Simulation summary

compound; symmetry; functional; remark; mixing energy relative to Ba2HfSe4 and Sr2HfSe4 in the P21/m structure [meV atom⁻¹]
barium strontium hafnium selenide Ba3SrHf2Se8; Pm, no. 6; PBEsol; doubtful: the cell and its end members may not have kept one structure; 0.225
barium strontium hafnium selenide BaSrHfSe4; Pm, no. 6; SOGGA11-X; doubtful: it includes the strain energy of another functional's geometry; 13.78